1. lutetium scandate (LuScO3) in Pnma: r²SCAN electrons per atom (filled shells, Lu 5d) 1.2, band centre from the valence band top (filled shells, Lu 5d) -2.33 eV, electrons per atom (filled shells, Lu 4f) 14, band centre from the valence band top (filled shells, Lu 4f) -1.75 eV, electrons per atom (filled shells, Sc 3d) 1.2, band centre from the valence band top (filled shells, Sc 3d) -2.36 eV
2. Bi4SnSe7 in P-3m1: r2SCAN+rVV10 electrons per atom (filled shells, Bi 6s) 2.0, band centre from the valence band top (filled shells, Bi 6s) -10.56 eV, electrons per atom (filled shells, Bi 6p) 2.3, electrons per atom (filled shells, Sn 5s) 1.9, band centre from the valence band top (filled shells, Sn 5s) -5.59 eV, electrons per atom (filled shells, Sn 5p) 1.7
3. LaPu2F11 in Ibam: r2SCAN+U electrons per atom (filled shells, Pu 5f) 4.5, band centre from the valence band top (filled shells, Pu 5f) -1.06 eV, electrons per atom (filled shells, F 2p) 5.5, band centre from the valence band top (filled shells, F 2p) -2.56 eV
4. SrRhAtO6 in P312: r²SCAN electrons per atom (filled shells, Rh 4d) 7.0, band centre from the valence band top (filled shells, Rh 4d) -2.87 eV, electrons per atom (filled shells, At 6p) 1.7, band centre from the valence band top (filled shells, At 6p) -6.36 eV, electrons per atom (filled shells, O 2p) 4.9, band centre from the valence band top (filled shells, O 2p) -3.27 eV
5. HfCoIrGa in F-43m: r²SCAN electrons per atom (filled shells, Ga 4s) 1.1, band centre from the Fermi level (filled shells, Ga 4s) -7.72 eV, electrons per atom (filled shells, Ga 4p) 2.5, band centre from the Fermi level (filled shells, Ga 4p) -3.89 eV
6. Pt2Te in P63/mmc: r²SCAN electrons per atom (filled shells, Pt 5d) 9.0, band centre from the Fermi level (filled shells, Pt 5d) -3.26 eV, electrons per atom (filled shells, Te 5s) 1.8, band centre from the Fermi level (filled shells, Te 5s) -12.51 eV, electrons per atom (filled shells, Te 5p) 3.9, band centre from the Fermi level (filled shells, Te 5p) -4.92 eV
7. Zr2FeIr2CuAl2 in P-4m2: r²SCAN electrons per atom (filled shells, Zr 4d) 3.2, band centre from the Fermi level (filled shells, Zr 4d) -2.96 eV, electrons per atom (filled shells, Fe 3d) 6.8, band centre from the Fermi level (filled shells, Fe 3d) -2.05 eV, electrons per atom (filled shells, Ir 5d) 8.0, band centre from the Fermi level (filled shells, Ir 5d) -3.23 eV
8. Ba6Er2Ga4O15 in P2/c: r²SCAN electrons per atom (filled shells, Ba 5p) 5.9, band centre from the valence band top (filled shells, Ba 5p) -10.43 eV, electrons per atom (filled shells, Er 5d) 1.4, band centre from the valence band top (filled shells, Er 5d) -2.10 eV, electrons per atom (filled shells, Ga 4s) 0.5, band centre from the valence band top (filled shells, Ga 4s) -4.84 eV
9. Y8P3NTe4 in R-3m: r²SCAN electrons per atom (filled shells, Y 4d) 1.9, band centre from the Fermi level (filled shells, Y 4d) -3.11 eV, electrons per atom (filled shells, P 3p) 3.9, band centre from the Fermi level (filled shells, P 3p) -3.34 eV, electrons per atom (filled shells, N 2p) 4.2, band centre from the Fermi level (filled shells, N 2p) -3.55 eV
10. C16H17ClN4OS in P-1: r2SCAN+rVV10 electrons per atom (filled shells, N 2p) 3.5, band centre from the valence band top (filled shells, N 2p) -4.82 eV, electrons per atom (filled shells, S 3p) 3.8, band centre from the valence band top (filled shells, S 3p) -2.87 eV, electrons per atom (filled shells, Cl 3p) 5.1, band centre from the valence band top (filled shells, Cl 3p) -3.50 eV
11. K2HgZn2Br6 in P-1: r2SCAN+rVV10 electrons per atom (filled shells, Br 4p) 5.7, band centre from the valence band top (filled shells, Br 4p) -2.06 eV
12. Ag3FeF7 in Cm: r2SCAN+U electrons per atom (filled shells, Ag 4d) 9.7, band centre from the valence band top (filled shells, Ag 4d) -1.51 eV, electrons per atom (filled shells, Fe 3d) 5.5, band centre from the valence band top (filled shells, Fe 3d) -6.53 eV, electrons per atom (filled shells, F 2p) 5.7, band centre from the valence band top (filled shells, F 2p) -3.90 eV
13. YPd2 in P6/mmm: r²SCAN electrons per atom (filled shells, Y 4d) 1.8, band centre from the Fermi level (filled shells, Y 4d) -2.67 eV, electrons per atom (filled shells, Pd 4d) 9.4, band centre from the Fermi level (filled shells, Pd 4d) -2.96 eV
14. HfTiPd in P4/nmm: r²SCAN electrons per atom (filled shells, Hf 5d) 3.0, band centre from the Fermi level (filled shells, Hf 5d) -1.90 eV, electrons per atom (filled shells, Ti 3d) 2.9, band centre from the Fermi level (filled shells, Ti 3d) -1.46 eV, electrons per atom (filled shells, Pd 4d) 9.2, band centre from the Fermi level (filled shells, Pd 4d) -3.97 eV
15. Mn2Co2Pd2GaAl in P-4m2: r²SCAN electrons per atom (filled shells, Mn 3d) 5.6, band centre from the Fermi level (filled shells, Mn 3d) -2.57 eV, electrons per atom (filled shells, Co 3d) 7.9, band centre from the Fermi level (filled shells, Co 3d) -1.87 eV, electrons per atom (filled shells, Pd 4d) 9.3, band centre from the Fermi level (filled shells, Pd 4d) -4.01 eV
16. Ag2MnInS4 in I-4: r²SCAN electrons per atom (filled shells, Ag 4d) 9.7, band centre from the Fermi level (filled shells, Ag 4d) -3.32 eV, electrons per atom (filled shells, Mn 3d) 5.3, band centre from the Fermi level (filled shells, Mn 3d) -2.79 eV, electrons per atom (filled shells, In 5s) 1.0, band centre from the Fermi level (filled shells, In 5s) -6.91 eV
17. CuMnPtO6 in C2/c: r2SCAN+U electrons per atom (filled shells, Cu 3d) 9.1, band centre from the Fermi level (filled shells, Cu 3d) -3.95 eV, electrons per atom (filled shells, Mn 3d) 4.8, band centre from the Fermi level (filled shells, Mn 3d) -4.40 eV, electrons per atom (filled shells, Pt 5d) 7.3, band centre from the Fermi level (filled shells, Pt 5d) -4.78 eV
18. K2PtIn2O6 in C2/m: r²SCAN electrons per atom (filled shells, K 3p) 5.9, band centre from the valence band top (filled shells, K 3p) -12.86 eV, electrons per atom (filled shells, Pt 5d) 7.6, band centre from the valence band top (filled shells, Pt 5d) -3.20 eV, electrons per atom (filled shells, In 5s) 0.6, band centre from the valence band top (filled shells, In 5s) -4.82 eV
19. Ag2CdSnSe4 in Pm: r2SCAN+rVV10 electrons per atom (filled shells, Sn 5p) 2.0, electrons per atom (filled shells, Se 4p) 4.8, band centre from the Fermi level (filled shells, Se 4p) -2.97 eV
20. Fr2LiTlBr6 in Fm-3m: r2SCAN+rVV10 electrons per atom (filled shells, Tl 6s) 1.1, band centre from the valence band top (filled shells, Tl 6s) -5.69 eV, electrons per atom (filled shells, Tl 6p) 1.4, electrons per atom (filled shells, Br 4p) 5.5, band centre from the valence band top (filled shells, Br 4p) -1.08 eV
21. MgHfCoIr in F-43m: r²SCAN electrons per atom (filled shells, Hf 5d) 3.3, band centre from the Fermi level (filled shells, Hf 5d) -2.65 eV, electrons per atom (filled shells, Co 3d) 7.9, band centre from the Fermi level (filled shells, Co 3d) -1.59 eV, electrons per atom (filled shells, Ir 5d) 8.2, band centre from the Fermi level (filled shells, Ir 5d) -2.88 eV
22. Cu2HgI3Cl in Cm: r2SCAN+rVV10 electrons per atom (filled shells, Cu 3d) 9.8, band centre from the valence band top (filled shells, Cu 3d) -1.27 eV, electrons per atom (filled shells, Hg 5d) 10, band centre from the valence band top (filled shells, Hg 5d) -7.28 eV, electrons per atom (filled shells, I 5p) 5.4, band centre from the valence band top (filled shells, I 5p) -3.21 eV
23. Sr2AcPaAs4 in P2/m: r2SCAN+rVV10 electrons per atom (filled shells, As 4s) 1.6, band centre from the valence band top (filled shells, As 4s) -9.58 eV, electrons per atom (filled shells, As 4p) 4.1, band centre from the valence band top (filled shells, As 4p) -1.58 eV
24. Ac2MgRhO6 in P21/c: r²SCAN electrons per atom (filled shells, Rh 4d) 6.9, band centre from the Fermi level (filled shells, Rh 4d) -3.49 eV, electrons per atom (filled shells, Ac 6d) 1.1, band centre from the Fermi level (filled shells, Ac 6d) -3.62 eV, electrons per atom (filled shells, Ac 5f) 0.4, band centre from the Fermi level (filled shells, Ac 5f) -3.27 eV
25. Zr5TaSb2 in I4/mcm: r²SCAN electrons per atom (filled shells, Sb 5p) 3.7, band centre from the Fermi level (filled shells, Sb 5p) -3.55 eV
26. Rh2NiAl in P4/mmm: r²SCAN electrons per atom (filled shells, Rh 4d) 8.4, band centre from the Fermi level (filled shells, Rh 4d) -3.05 eV, electrons per atom (filled shells, Ni 3d) 8.6, band centre from the Fermi level (filled shells, Ni 3d) -2.35 eV, electrons per atom (filled shells, Al 3p) 2.1, band centre from the Fermi level (filled shells, Al 3p) -4.27 eV
27. C15H8Co2MoO8 in P-1: r2SCAN+rVV10 electrons per atom (filled shells, C 2p) 2.5, band centre from the valence band top (filled shells, C 2p) -5.51 eV, electrons per atom (filled shells, O 2p) 4.4, band centre from the valence band top (filled shells, O 2p) -6.51 eV
28. Ti4GaCN2 in P63/mmc: r²SCAN electrons per atom (filled shells, Ti 3d) 2.6, band centre from the Fermi level (filled shells, Ti 3d) -3.10 eV, electrons per atom (filled shells, Ga 4s) 1.2, band centre from the Fermi level (filled shells, Ga 4s) -6.19 eV, electrons per atom (filled shells, Ga 4p) 2.3, band centre from the Fermi level (filled shells, Ga 4p) -2.81 eV
29. IrI2Br in C2/m: r2SCAN+rVV10 electrons per atom (filled shells, Ir 5d) 7.8, band centre from the valence band top (filled shells, Ir 5d) -2.52 eV, electrons per atom (filled shells, I 5p) 5.0, band centre from the valence band top (filled shells, I 5p) -2.94 eV, electrons per atom (filled shells, Br 4p) 5.2, band centre from the valence band top (filled shells, Br 4p) -3.49 eV
30. CuGaCrSe4 in P4122: r²SCAN electrons per atom (filled shells, Cu 3d) 9.6, band centre from the Fermi level (filled shells, Cu 3d) -2.21 eV, electrons per atom (filled shells, Ga 4s) 1.1, band centre from the Fermi level (filled shells, Ga 4s) -6.79 eV, electrons per atom (filled shells, Ga 4p) 1.8, electrons per atom (filled shells, Cr 3d) 4.8
31. ThIrIn5 in P4/mmm: r²SCAN electrons per atom (filled shells, Th 6d) 3.1, band centre from the Fermi level (filled shells, Th 6d) -2.73 eV, electrons per atom (filled shells, Th 5f) 0.5, band centre from the Fermi level (filled shells, Th 5f) -1.07 eV, electrons per atom (filled shells, Ir 5d) 8.1, band centre from the Fermi level (filled shells, Ir 5d) -2.67 eV
32. YZrRhCu in F-43m: r²SCAN electrons per atom (filled shells, Y 4d) 2.2, band centre from the Fermi level (filled shells, Y 4d) -2.57 eV, electrons per atom (filled shells, Zr 4d) 3.0, band centre from the Fermi level (filled shells, Zr 4d) -2.26 eV, electrons per atom (filled shells, Rh 4d) 8.3, band centre from the Fermi level (filled shells, Rh 4d) -2.84 eV